Simulation summary

We ran DFT (r2SCAN) on a film of MoZr on amorphous HfO2 (remark: a learned potential made the glass; this method failed a lab check: effective work function on HfO₂) and found that its effective work function (EWF) is 3.565 eV.

When rhombohedral CaSnO3 (0001) covered by orthorhombic YScO3 (110) is calculated with r²SCAN+rVV10 with HSE06 band edges, the valence-band offset (film minus the substrate) is 0.69 eV and the conduction-band offset (film minus the substrate) is 2.19 eV.

When Re3B/4H-SiC (0001) is calculated with r²SCAN with HSE06 band edges (remark: this method failed its lab check), the electron injection barrier is 1.15 eV and the hole injection barrier is 1.98 eV.

We ran r²SCAN+rVV10 on cubic LiAlSi (110) grown on tetragonal CuGaS2 (110) and found that its W_sep is 1.08 J m⁻², its shortest nearest-neighbor distance across the interface is 2.26 angstrom and its dipole potential step across the interface is -0.97 eV.

We ran r²SCAN with HSE06 band edges on Mg3Ta on amorphous SiO2 (remark: a learned potential made the glass; doubtful) and found that its hole injection barrier is 5.951 eV.

When Ge(001)/TiGe2(010) heterointerface with S atoms occupying Ge sites (incorporated dose: 1.24x10^14 at/cm2) is calculated with hybrid DFT (HSE06) (remark: the contact is strongly strained; an idealized interface; the same calculation in r2SCAN failed its lab check), the energy with respect to the main interfacial site when replacing Ge in the germanium interior is 3.28 eV, the energy for Ge-site substitution in the third atomic layer of Ge with respect to the main interfacial site is 1.96 eV, the relative energy when substituting for Ge in the first TiGe2 atomic layer (main interface site = 0) is 0.00 eV and the site energy when replacing germanium in the interior of TiGe2, with the main interface site taken as zero is 1.29 eV.

We ran HSE06 + SOC on the junction between ZnSe1−xTex (x = 0.6875) and Hg0.375Zn0.25Cd0.375S0.75Te0.25 (substrate: ZnSe0.3125Te0.6875(001)) and found that its conduction-band offset (second layer minus the first layer) is -1.259 eV, its valence-band offset (first layer minus the second layer) is 0.427 eV, its calculated band gap Eg of the first layer is 1.870 eV and its calculated band gap Eg of the second layer is 1.038 eV.

We ran DFT (r2SCAN) on amorphous Zn0.9Al0.1O0.76N0.19 on Si (remark: a learned potential made the glass; this method failed its lab check) and found that its gate insulator density ρ_ins is 4.855 g/cm^3 and its high-frequency dielectric constant of the insulator is 4.455.